Computed values

ωB97M-V/C-PCM//B3LYP-D4 run on breaking of the Si–O bond by aqueous H3PO4 plus H3O⁺ in a Si(NH2)(OH)2-OSiH3 cluster representing silicon oxynitride, 3 further explicit waters, etchant at 1 mol/L, its parts already together, associative path (remark: this method missed its lab check) finished: Gibbs energy of the third intermediate relative to the separated reactants (adduct, 25 °C) = -3.7 kJ/mol, Gibbs energy of the fourth transition state relative to the separated reactants (Si-O breaks and H transfer, 25 °C) = 24.9 kJ/mol, Gibbs energy of the fourth intermediate relative to the separated reactants (adduct, 25 °C) = -29.9 kJ/mol, Gibbs energy of the fifth transition state relative to the separated reactants (H transfer, 25 °C) = 7.5 kJ/mol, Gibbs energy of the fifth intermediate relative to the separated reactants (adduct, 25 °C) = 2.8 kJ/mol, Gibbs energy of the sixth transition state relative to the separated reactants (Si-O breaks, 25 °C) = 6.0 kJ/mol
r²SCAN-D4/SMD//B3LYP-D4 run on cleavage of the Ti–N bond in TiF3-NHTi(OH)3 by HO2⁻ in aqueous solution, the O-O bond of the attacking HO2⁻ staying whole, TiF3-NHTi(OH)3 modelling oxidized Ti nitride surfaces, 3 further explicit waters, etchant at 1 mol/L, a path on which the metal first binds the new group (remark: this method missed its lab check; includes the metal's uptake of water; the metal may hold too few waters; forms with a further bridge, which can be much lower, were left out) finished: Gibbs energy of the third intermediate relative to the separated reactants (with the bond whole and a new group other than water on the metal, 25 °C) = -179.0 kJ/mol, Gibbs energy of the fourth transition state relative to the separated reactants (Ti-N breaks, 25 °C) = -153.3 kJ/mol, Gibbs energy of the product complex relative to the separated reactants (25 °C) = -227.6 kJ/mol
PBE0-D3(BJ)/SMD//B3LYP-D4 run on H3PO4-mediated Zr–O bond scission in the ZrO2 model cluster Zr(OH)F2-OZr(OH)3 in water, 3 further explicit waters, etchant at 1 mol/L, a path on which the metal first binds the new group (remark: this method missed its lab check; includes the metal's uptake of water; the metal may hold too few waters; forms with a further bridge, which can be much lower, were left out) finished: Gibbs energy of the third intermediate relative to the separated reactants (with the bond whole and a new group other than water on the metal, 25 °C) = -120.5 kJ/mol, Gibbs energy of the fourth transition state relative to the separated reactants (Zr-O breaks, 25 °C) = -70.4 kJ/mol, Gibbs energy of the product complex relative to the separated reactants (25 °C) = -90.3 kJ/mol
DLPNO-CCSD(T)/CBS//B3LYP-D4 plus ωB97M-V/SMD solvation run on the aqueous cleavage of the Si-O bond of Si(OSiH3)2F-OSiH3 (a cluster model of SiO2) by HF with H3O⁺, 3 further explicit waters, etchant at 1 mol/L, its parts already together, associative path (remark: this method missed its lab check) finished: Gibbs energy of the third intermediate relative to the separated reactants (adduct, 25 °C) = 53.9 kJ/mol
ωB97M-V/C-PCM//B3LYP-D4 run on scission of the Si-N bond of Si(NH2)2(OH)-N(SiH3)2 (a Si3N4 model cluster) by H2PO4⁻ in aqueous solution, 3 further explicit waters, etchant at 1 mol/L, associative path (remark: this method missed its lab check) finished: Gibbs energy of the third intermediate relative to the separated reactants (adduct, 25 °C) = 25.6 kJ/mol, Gibbs energy of the fourth transition state relative to the separated reactants (Si-N breaks, 25 °C) = 30.5 kJ/mol, Gibbs energy of the product complex relative to the separated reactants (25 °C) = -0.2 kJ/mol
ωB97M-V/C-PCM//B3LYP-D4 run on aqueous cleavage of the Si-O bond of SiF3-OAl(OH)3⁻ (a cluster model of a silicate of Al) by HF with H3O⁺, 3 further explicit waters, etchant at 1 mol/L, its parts already together, associative path (remark: this method missed its lab check; includes the metal's uptake of water; the metal may hold too few waters; forms with a further bridge, which can be much lower, were left out) finished: Gibbs energy of the third intermediate relative to the separated reactants (adduct, 25 °C) = -61.5 kJ/mol, Gibbs energy of the fourth intermediate relative to the separated reactants (adduct, 25 °C) = -80.2 kJ/mol, Gibbs energy of the fifth transition state relative to the separated reactants (Si-O breaks, 25 °C) = -40.7 kJ/mol, Gibbs energy of the product complex relative to the separated reactants (25 °C) = -40.5 kJ/mol
r²SCAN-D4/SMD//B3LYP-D4 run on scission of the Si-N bond of Si(NHSiH3)F2-NHSiH3 (a Si3N4 model cluster) by HF2⁻ in aqueous solution, 3 further explicit waters, etchant at 1 mol/L, associative path (remark: this method missed its lab check) finished: Gibbs energy of the third intermediate relative to the separated reactants (adduct, 25 °C) = -5.5 kJ/mol
r²SCAN-D4/SMD//B3LYP-D4 run on the aqueous cleavage of the Si-O bond of Si(NH2)3-OSiH3 (a cluster model of silicon oxynitride) by H3PO4 with H3O⁺, 3 further explicit waters, etchant at 1 mol/L, its parts already together, associative path (remark: this method missed its lab check) finished: Gibbs energy of the third intermediate relative to the separated reactants (adduct, 25 °C) = -140.7 kJ/mol, Gibbs energy of the fourth transition state relative to the separated reactants (Si-O breaks and H transfer, 25 °C) = -69.1 kJ/mol, Gibbs energy of the product complex relative to the separated reactants (25 °C) = -90.7 kJ/mol